At the r²SCAN level, HfHgSe<sub>2</sub> (R-3m, rhombohedral) shows an enthalpy of formation of -1.12 eV atom⁻¹. According to PBEsol, RbHgInF6 (P312) has a volume per atom of 19.7 Å³ per atom. According to HSE06, CdZn<sub>4</sub>Se<sub>4</sub>Te (Imm2, orthorhombic) has a lattice constant a of 4.139 Å, a lattice parameter b of 4.157 Å, a cell length c of 29.47 Å, a crystal density of 5.353 g/cm^3, an average nearest-neighbor distance of 2.517 Å and a minimum first-shell distance around Se of 2.485 Å. According to PBEsol, BeHgZn₂Te₄ (P4̄m2) (remark: without LO-TO splitting) has a maximum zone-center phonon frequency (no LO-TO splitting) of 447 cm-1. According to r2SCAN+SOC, Ba<sub>2</sub>H<sub>2</sub>O<sub>2</sub>ClBr (P3m1, trigonal) has a volume per atom of 22.9 Å³ per atom. According to r²SCAN, Cu2ZrTe3 (C2/m) (at 4 GPa) has a DOS within ~0.4 eV of E<sub>F</sub> of 0.107 states/eV per atom. At the PBEsol level, MgCd<sub>2</sub>Hg<sub>2</sub>Te<sub>5</sub> (R3m, rhombohedral) (+2% (0001) biaxial strain) shows a strain-induced change in total energy of 5.918 meV atom⁻¹ and a mean in-plane normal stress in the tension-positive convention of 1.355 GPa. According to rMS-RPBEl, Lu<sub>3</sub>As<sub>2</sub>Bi (P-3m1, trigonal) has a computed bandgap energy of 0.00 eV.